First-principles data

Calculations on monoclinic Ga4PAsSb2 (space group Cm) (-1% isotropic strain within the (001) plane) with DFT-PBE yield a longest center-to-vertex distance in the P coordination polyhedron of 2.458 Å and an out-of-plane strain ε⊥ for the (001) orientation of 0.692 %. With LAK, we obtain for 6H-SiC (space group P63mc) a direction-averaged hole mass mh (harmonic mean) of 0.601 m_0. Measurements on it find a hole mass of 1 m_e (6H). Calculations on monoclinic Cd5Zn5S2Se8 (space group Cm) with Stillinger-Weber (force field) (remark: without LO-TO splitting) yield a highest phonon wavenumber at q = 0 (without LO–TO splitting) of 419 cm-1. With revPBE+D3(BJ), we obtain for monoclinic InGa2AlO6 (indium gallium aluminum oxide) (space group Cm) (+1% isotropic strain within the (010) plane) (remark: doubtful) a direction-averaged hole mass mh (harmonic mean) of 4.692 m_0.